Q: What does r²SCAN+D4 give for a (010)-oriented C2 F6 Te2 surface (P2_1/c, #14)?
A: The surface energy is 0.09 J/m².

Task: estimate the r2SCAN result for a (310)-oriented ordered Sr0.5Ca0.5Al2O4 surface (Imm2, #44).
Answer: surface energy 1.52 J/m²

Q: What does r2SCAN give for a (010)-oriented Ni2 Y4 Zn3 surface (Cmmm, #65) (treated as non-magnetic)?
A: The surface energy is 1.26 J/m².

Task: estimate the r²SCAN+rVV10 result for a (102)-oriented Cl2 Li1 O4 Sb3 surface (Amm2, #38).
Answer: surface energy 0.67 J/m²

Q: What does r²SCAN+rVV10 give for the (150) surface of Ba2CdAs2 (Cmc21)?
A: The surface energy is 0.74 J/m².

Q: What does r2SCAN give for the (11-20) surface of Ba3Sb2P (P-62m)?
A: The surface energy is 0.51 J/m².

Q: What does r2SCAN give for a (131)-oriented Hg1 O1 Zr3 surface (Cmcm, #63)?
A: The surface energy is 1.67 J/m².

Task: estimate the r2SCAN result for a (11-1)-oriented magnesium molybdate surface (P-1, #2).
Answer: surface energy 0.71 J/m²

Task: estimate the r2SCAN result for a (010)-oriented Li2 S3 Sb1 surface (P-1, #2).
Answer: surface energy 0.21 J/m²

Q: What does r²SCAN+rVV10 give for the (100) surface of HgCd2Se2S (Cmc21)?
A: The surface energy is 0.38 J/m².

Q: What does r2SCAN give for the (110) surface of Li3Ni4SbO8 (I4/mmm) (remark: may be polar)?
A: The surface energy is 1.25 J/m².

Q: What does r2SCAN give for the (100) surface of AgCuZnGeTe4 (I-4)?
A: The surface energy is 0.52 J/m².